Calculated properties

Crystal, Symmetry, System, Method, Remark, Result
TiTaAl6, Cmmm, "neutral Al-on-Ti antisite, 32-atom cell", DFT-PBE, -, density of states N(E) averaged over approximately EF ± 0.4 eV 0.322 states/eV per atom
Ta2Co, I4/mcm, -, DFT-r2SCAN, -, density of states N(E) averaged over approximately EF ± 0.4 eV 0.889 states/eV per atom
TaWMo, "I4mm, no. 107", "niobium on the tantalum site, site fraction 1/9", DFT-PBE, -, density of states N(E) averaged over approximately EF ± 0.4 eV 0.455 states/eV per atom
ordered TiSi0.75Ge0.25, "P2/m, no. 10", -, DFT-PBE, -, density of states N(E) averaged over approximately EF ± 0.4 eV 0.581 states/eV per atom
W4Mo3, I4/mmm, "neutral W vacancy (next to 8 Mo), 35-atom cell", DFT-r2SCAN, -, density of states N(E) averaged over approximately EF ± 0.4 eV 0.519 states/eV per atom
ordered Hf0.5Zr0.5Si2, "F222, no. 22", -, RPBE, -, density of states N(E) averaged over approximately EF ± 0.4 eV 0.328 states/eV per atom
WN, P63mc, -, DFT (LDA), -, density of states N(E) averaged over approximately EF ± 0.4 eV 0.640 states/eV per atom
Sr2Co2O5, "P4/mmm, no. 123", -, DFT-PBE, doubtful, density of states N(E) averaged over approximately EF ± 0.4 eV 0.556 states/eV per atom; spin polarisation of the electronic states near the Fermi level -83.07 %
CdI2-type titanium ditelluride, -, "phosphorus on the tellurium site, site fraction 1/18", PBE+D3(BJ), -, density of states N(E) averaged over approximately EF ± 0.4 eV 0.457 states/eV per atom
6R-calcium disilicide, "R-3m, no. 166", "neutral silicon-site vacancy (site 1 of 2), supercell of 24 atoms", DFT-r2SCAN, -, density of states N(E) averaged over approximately EF ± 0.4 eV 0.194 states/eV per atom
VTaC2, P-6, -, DFT (LDA), -, density of states N(E) averaged over approximately EF ± 0.4 eV 0.464 states/eV per atom
magnesium tin nitride (MgSnN2), "P-6m2, no. 187", "oxygen on the nitrogen site (next to 3 Mg and 2 Sn), site fraction 1/16", DFT-PBE, -, density of states N(E) averaged over approximately EF ± 0.4 eV 0.049 states/eV per atom
SrAl2Si2, "P-3m1, no. 164", "cadmium on the aluminum site, site fraction 1/12", r2SCAN+rVV10, -, density of states N(E) averaged over approximately EF ± 0.4 eV 0.145 states/eV per atom
NbSSe, "P3m1, no. 156", "indium on the niobium site (site 1 of 4), 25% In doping", DFT (LDA), "doubtful: the average over energy may be far from the value at the Fermi level itself, and can even change the other way", density of states N(E) averaged over approximately EF ± 0.4 eV 0.663 states/eV per atom
ordered NbWS0.5Se3.5, "Pm, no. 6", -, DFT-r2SCAN, -, density of states N(E) averaged over approximately EF ± 0.4 eV 0.374 states/eV per atom
NiIrGeSi, "Pmm2, no. 25", -, PW91, -, density of states N(E) averaged over approximately EF ± 0.4 eV 0.318 states/eV per atom